Calculated properties

Within PET-OMat-S (machine-learned potential), tetragonal Ni3Pt5Si4 (space group I-42m) (ordering with I-42m symmetry, 58% of pairs unlike) is found to have an energy measured from that of the I-42m ordering with an unlike-pair fraction of 75% of 22.16 meV atom⁻¹.